| Formula | Space group | Case | Theory | Remark | Result |
|---|---|---|---|---|---|
| ordered Mg0.5Cd0.5Sb | No. 19 | temperature: 300 | Boltzmann equation in PET-MAD, on a structure that the potential relaxed and DFT didn't | - | coherence (tunnelling) conductivity normalised to total κ_L at 300 K (BTE, MLIP force constants) 7.00 %; Γ_4ph/Γ_total of heat-carrying modes (300 K, BTE, ML potential) 9.0 %; mean free path above which phonons carry half of the heat at 300 K (Boltzmann transport, machine-learned potential) 66.8 nm; MLIP lattice thermal conductivity in the a direction at 300 K from the phonon BTE 1.65 W/(m K); lattice thermal conductivity κ_b at 300 K from BTE calculations with an ML potential 1.42 W/(m K); c-axis lattice thermal conductivity at 300 K from the Boltzmann transport equation with a machine-learned potential 1.50 W/(m K) |
| Cu3HfTa3O11 | C2/c | temperature: 300 | DFT-HSE06 | - | isotopically pure mean κ_L at 300 K (HSE06, BTE) 2.87 W/(m K); 4ph share of the total scattering rate of heat-carrying phonons at 300 K (HSE06 phonon BTE) 12.1 %; Λ_50 at 300 K (phonon BTE, HSE06) 14.2 nm |
| GaNi8Co7 | No. 139 | (112) surface plane | DFT-r2SCAN | - | surface formation energy 2.47 J m-2 |
| RuMg2O4 | No. 227 | (310) surface plane | DFT-r2SCAN | perhaps lowered by a distortion | surface formation energy 1.03 J m-2 |
| ThPb2S4 | No. 122 | - | DFT-r2SCAN | - | modulus of rigidity (G) 15 GPa; tensile modulus 43 GPa |
| LiGa2 | Imma | - | r2SCAN, for the best-conducting or the mean polarisation | above a zero of ε1 at 1.04 eV that is too damped to count | lowest plasmon energy for the most conductive or the average polarisation 13.45 eV |
| orthorhombic germanium(II) sulfide | No. 62 | - | r2SCAN+D4 | - | signed distance to the hull of all other phases (positive above) 59 meV per atom |
| WVTiMg2N5 | No. 186 | wavelength: 633, thickness: 10 | DFT-r2SCAN | - | solar absorptance of a flat surface 65 %; light transmittance τ_v of a layer of thickness 10 nm under daylight illumination 59 %; volume-normalized absorption cross-section of a small spherical particle in water, averaged over λ = 400–700 nm 8.8 μm² per μm³; volume-normalized absorption cross-section of a small spherical particle in water, averaged over λ = 700–1350 nm 7.2 μm² per μm³; mean imaginary relative permittivity ε″ due to interband transitions in the 800–2500 nm range 14.0 |
| CdCs2GeO4 | No. 29 | - | r2SCAN+rVV10 | - | modulus of rigidity (G) 19 GPa; tensile modulus 51 GPa |
| Ru4Zr3Sc | No. 166 | - | DFT-r2SCAN | - | r2SCAN square-wire resistivity ρ (w = 8 nm, T = 300 K, any SOC correction included) 22.3 μΩ-cm; τ_Drude(300 K) 43.5 fs; ρ_ph(77 K) from Ziman's formula (r2SCAN, with any SOC correction) 0.56 μΩ-cm; plasma energy ħω_p (r2SCAN) 5.19 eV; d ln ρ_e-ph/dT at T = 300 K (r2SCAN, SOC-corrected where applicable) 0.370 % per K; resistivity anisotropy ρ_max/ρ_min (r2SCAN, with any spin-orbit correction) 1.00 |
| SnKSb | No. 186 | temperature: 600, carriers: electrons, doping: 19 | DFT-r2SCAN | - | μ_e (AMSET, 600 K, second-best axis) 123 cm²/(V s); relative contribution of polar optical phonons to electron scattering in the pure crystal at 600 K 83 %; inverse electron lifetime due to polar phonons in the impurity-free crystal at 600 K 52.3 per ps; electron mobility at n = 10¹⁹ cm⁻³ and 600 K (AMSET) 79 cm²/(V s); AMSET n-type conductivity at 600 K for n = 10¹⁹ cm⁻³ 127 S/cm; maximum n-type power factor along the best axis at 600 K (AMSET) 53.9 μW/(cm K²) |
| diantimony tritelluride | No. 62 | - | r2SCAN+rVV10 | - | computed minimum vertical gap between the valence and conduction bands 0.54 eV |
| WTi2Si6 | No. 21 | - | DFT-r2SCAN | - | modulus of rigidity (G) 151 GPa; tensile modulus 353 GPa |
| AlSi3C3N | No. 160 | - | r2SCAN+rVV10 | - | crystallographic density D_x 3.24 g/cm³; signed distance to the hull of all other phases (positive above) 34 meV per atom; atomisation energy per atom 6.39 eV per atom |
| Sn2InLi | No. 123 | (212) surface plane | DFT-r2SCAN | - | E_vac − E_F 4.00 eV |
| MgAg2GeTe4 | No. 121 | temperature: 300 | Boltzmann equation in PET-MAD, on a structure that the potential relaxed and DFT didn't | - | average lattice thermal conductivity at 300 K from the Boltzmann transport equation with a machine-learned potential 1.64 W/(m K); lattice contribution to the thermal conductivity at 300 K, maximum over all directions (Boltzmann transport, machine-learnt potential) 1.69 W/(m K); smallest eigenvalue of κ_lat (ML potential, phonon BTE, T = 300 K) 1.53 W/(m K); ratio of maximum to minimum directional lattice thermal conductivity at 300 K from the Boltzmann transport equation with a machine learning interatomic potential 1.11; average lattice thermal conductivity without isotope scattering at 300 K from the Boltzmann transport equation with a machine-learned interatomic potential 1.66 W/(m K); mean frequency-normalised phonon linewidth at 300 K from MLIP-based Boltzmann transport 2.91 % |
| V2AlFeO8 | No. 2 | - | r2SCAN+U | - | total magnetic moment per atom 0.00 μ_B/atom |
| SnPt3Fe2 | No. 65 | - | DFT-r2SCAN | - | atomic volume 15.2 Å³/atom |
| CdK2SiTe4 | No. 121 | - | r2SCANh | - | atomic volume 33.6 Å³/atom |
| Be4SiAs2Se3 | I-4m2 | - | DFT-HSE06 | - | computed minimum vertical gap between the valence and conduction bands 2.23 eV; computed energy gap including spin-orbit interaction 2.08 eV |
| Sb3AsS6 | No. 26 | - | r2SCAN+rVV10 | - | crystallographic density D_x 4.38 g/cm³; signed distance to the hull of all other phases (positive above) 20 meV per atom; atomisation energy per atom 3.25 eV per atom |
| Fe3GdO6 | No. 62 | - | DFT-r2SCAN | - | formation energy -2.16 eV per atom |
| Au4Ca3 | No. 148 | - | DFT-r2SCAN | - | crystallographic density D_x 9.29 g/cm³; signed distance to the hull of all other phases (positive above) 2 meV per atom; atomisation energy per atom 3.67 eV per atom; total DOS at the Fermi energy 0.37 per eV per atom |
| Ir3Rh2AgSb4Se8 | No. 147 | - | r2SCAN+rVV10 | - | crystallographic density D_x 9.26 g/cm³; signed distance to the hull of all other phases (positive above) 48 meV per atom; atomisation energy per atom 4.36 eV per atom; total DOS at the Fermi energy 0.13 per eV per atom |
| stannite-type ZnCu2SiTe4 | - | - | DFT-r2SCAN | - | formation energy -0.23 eV per atom |
| Be7CuB2 | No. 99 | spin-orbit: if heavy | DFT-r2SCAN | - | r2SCAN square-wire resistivity ρ (w = 8 nm, T = 300 K, any SOC correction included) 17.0 μΩ-cm |
| Y3Te2Se | No. 164 | - | r2SCAN, from the Fermi surface | - | mean plasma frequency 4.43 eV |
| In2Pt3Sb | No. 63 | - | r2SCAN+rVV10 | - | crystallographic density D_x 12.86 g/cm³; signed distance to the hull of all other phases (positive above) -17 meV per atom; atomisation energy per atom 4.96 eV per atom; total DOS at the Fermi energy 0.37 per eV per atom |
| SnRb2Te4 | No. 62 | (101) surface plane | r2SCAN+rVV10 | - | E_vac − E_VBM 4.31 eV |
| VCr3B8 | Cm | - | DFT-r2SCAN | - | crystallographic density D_x 5.13 g/cm³; atomisation energy per atom 5.81 eV per atom; total DOS at the Fermi energy 0.306 per eV per atom |
| Al2ZnSiN4 | No. 26 | - | DFT-r2SCAN | - | total magnetic moment per atom 0.00 μ_B/atom |
| Hf2CeSrO7 | No. 74 | - | DFT-r2SCAN | - | crystallographic density D_x 7.66 g/cm³; signed distance to the hull of all other phases (positive above) 48 meV per atom; atomisation energy per atom 7.15 eV per atom |